formula  symmetry  method  remark  result
hexagonal Gd$_{2}$RbH$_{2}$O$_{2}$  P6$_{3}$/mmc, no. 194  DFT (r2SCAN)  the magnetic order is undecided  largest local moment 6.89 Bohr magnetons; spontaneous magnetization 1.59 T; magnitude of the spin polarisation of the Fermi-level density of states 84 %; energetic preference for ferromagnetism over the lowest-lying alternative ordering -0.4 meV per magnetic atom
BaRh2Sb2  P4/nmm  r²SCAN+rVV10  the magnetic order is undecided  largest local moment 0.36 Bohr magnetons; spontaneous magnetization 0.04 T; magnitude of the spin polarisation of the Fermi-level density of states 0.00 %; energetic preference for ferromagnetism over the lowest-lying alternative ordering 1 meV per magnetic atom
trigonal Fe$_{21}$Ge$_{4}$BAs$_{3}$  P$\bar{3}$m1, no. 164  DFT (r2SCAN)  -  largest local moment 2.88 Bohr magnetons; spontaneous magnetization 1.82 T; magnitude of the spin polarisation of the Fermi-level density of states 33 %; energetic preference for ferromagnetism over the lowest-lying alternative ordering 16 meV per magnetic atom
rhombohedral TiRbO$_{2}$  R$\bar{3}$m, no. 166  DFT (r2SCAN)  the magnetic order is undecided  largest local moment 0.61 Bohr magnetons; spontaneous magnetization 0.00 T